Calculated properties

TiAl3 intermetallic (space group I4/mmm, #139), Co solute, chemical potentials bounded by the elemental phases or spontaneous vacancy formation, competing compounds not considered / PBEsol on r2SCAN geometries (remark: the same calculation in r2SCAN missed its lab check; this route is in doubt) / equilibrium activation energy of diffusion by Al vacancies, from its most stable site (Ti-rich): 2.95 eV / equilibrium activation energy of diffusion by Al vacancies, from its most stable site (Al-rich): 4.64 eV
Al3Sc intermetallic (space group Pm-3m, #221), Hf solute, chemical potentials bounded by the elemental phases or spontaneous vacancy formation, competing compounds not considered / DFT-r2SCAN (remark: this method missed its lab check; this route is in doubt) / equilibrium activation energy of diffusion by Al vacancies, from its most stable site (Al-rich): 5.62 eV / equilibrium activation energy of diffusion by Al vacancies, from its most stable site (Sc-rich): 2.34 eV
CuAl2 intermetallic (space group I4/mcm, #140), Ga solute, chemical potentials bounded by the elemental phases or spontaneous vacancy formation, competing compounds not considered / PBEsol on r2SCAN geometries (remark: the same calculation in r2SCAN missed its lab check; this route is in doubt) / equilibrium activation energy of diffusion by Al vacancies, from its most stable site (Cu-rich): 1.80 eV / equilibrium activation energy of diffusion by Al vacancies, from its most stable site (Al-rich): 2.06 eV
NiAl intermetallic (space group Pm-3m, #221), Fe solute, chemical potentials bounded by the elemental phases or spontaneous vacancy formation, competing compounds not considered / DFT-r2SCAN (remark: this method missed its lab check) / equilibrium activation energy of diffusion by Al vacancies, from its most stable site (Ni-rich): 3.15 eV / equilibrium activation energy of diffusion by Al vacancies, from its most stable site (Al-rich): 5.48 eV